{"formula": "demicheleite-(Br) (BiSBr)", "sg": "Pnma", "xc": "r²SCAN+rVV10", "bulk over shear modulus": 1.95, "longitudinal sound speed [km/s]": 2.59, "transverse sound speed [km/s]": 1.43, "mean sound speed [km/s]": 1.59, "Debye temperature [K]": 157, "minimum lattice thermal conductivity [W/(m K)]": 0.33}
{"formula": "GeTe2", "sg": "Fdd2", "xc": "r²SCAN+rVV10", "bulk over shear modulus": 1.82, "longitudinal sound speed [km/s]": 2.49, "transverse sound speed [km/s]": 1.40, "mean sound speed [km/s]": 1.56, "Debye temperature [K]": 140, "minimum lattice thermal conductivity [W/(m K)]": 0.27}
{"formula": "PdAu2Zn", "sg": "P4/mmm", "xc": "r2SCAN", "remark": "metallic, and in good metals electrons carry most of the heat", "bulk over shear modulus": 3.07, "longitudinal sound speed [km/s]": 3.90, "transverse sound speed [km/s]": 1.86, "mean sound speed [km/s]": 2.09, "Debye temperature [K]": 248, "minimum lattice thermal conductivity [W/(m K)]": 0.67}
{"formula": "Ca2PtCu3Ga4", "sg": "P-4m2", "xc": "r2SCAN", "remark": "metallic, and in good metals electrons carry most of the heat", "bulk over shear modulus": 2.59, "longitudinal sound speed [km/s]": 4.30, "transverse sound speed [km/s]": 2.17, "mean sound speed [km/s]": 2.43, "Debye temperature [K]": 278, "minimum lattice thermal conductivity [W/(m K)]": 0.71}
{"formula": "Pd3CuGa4", "sg": "R3", "xc": "r2SCAN", "remark": "metallic, and in good metals electrons carry most of the heat", "bulk over shear modulus": 2.51, "longitudinal sound speed [km/s]": 4.78, "transverse sound speed [km/s]": 2.44, "mean sound speed [km/s]": 2.73, "Debye temperature [K]": 334, "minimum lattice thermal conductivity [W/(m K)]": 0.90}
{"formula": "KBe2(BO3)F2", "sg": "R-3c", "xc": "r2SCAN", "bulk over shear modulus": 1.32, "longitudinal sound speed [km/s]": 6.66, "transverse sound speed [km/s]": 4.09, "mean sound speed [km/s]": 4.51, "Debye temperature [K]": 593, "minimum lattice thermal conductivity [W/(m K)]": 1.6}
{"formula": "Ba2Cu3O4Cl2", "sg": "I4/mmm", "xc": "r2SCAN", "bulk over shear modulus": 2.15, "longitudinal sound speed [km/s]": 4.44, "transverse sound speed [km/s]": 2.38, "mean sound speed [km/s]": 2.66, "Debye temperature [K]": 295, "minimum lattice thermal conductivity [W/(m K)]": 0.71}
{"formula": "Mn3CoRh2As3", "sg": "Amm2", "xc": "r2SCAN", "remark": "metallic, and in good metals electrons carry most of the heat", "bulk over shear modulus": 2.30, "longitudinal sound speed [km/s]": 4.85, "transverse sound speed [km/s]": 2.54, "mean sound speed [km/s]": 2.84, "Debye temperature [K]": 347, "minimum lattice thermal conductivity [W/(m K)]": 0.93}
{"formula": "La2HfN2Te2", "sg": "I4/mmm", "xc": "r2SCAN", "bulk over shear modulus": 1.27, "longitudinal sound speed [km/s]": 4.01, "transverse sound speed [km/s]": 2.49, "mean sound speed [km/s]": 2.74, "Debye temperature [K]": 287, "minimum lattice thermal conductivity [W/(m K)]": 0.62}
{"formula": "AgMoSbO6", "sg": "P-31c", "xc": "r2SCAN", "bulk over shear modulus": 3.41, "longitudinal sound speed [km/s]": 4.35, "transverse sound speed [km/s]": 1.99, "mean sound speed [km/s]": 2.25, "Debye temperature [K]": 283, "minimum lattice thermal conductivity [W/(m K)]": 0.83}
{"formula": "V15Rh", "sg": "Pm-3m", "xc": "r2SCAN", "remark": "metallic, and in good metals electrons carry most of the heat", "bulk over shear modulus": 3.71, "longitudinal sound speed [km/s]": 6.06, "transverse sound speed [km/s]": 2.70, "mean sound speed [km/s]": 3.04, "Debye temperature [K]": 383, "minimum lattice thermal conductivity [W/(m K)]": 1.1}
{"formula": "Eu4Bi3", "sg": "I-43d", "xc": "r²SCAN+rVV10", "remark": "metallic, and in good metals electrons carry most of the heat", "bulk over shear modulus": 1.60, "longitudinal sound speed [km/s]": 2.91, "transverse sound speed [km/s]": 1.70, "mean sound speed [km/s]": 1.89, "Debye temperature [K]": 174, "minimum lattice thermal conductivity [W/(m K)]": 0.34}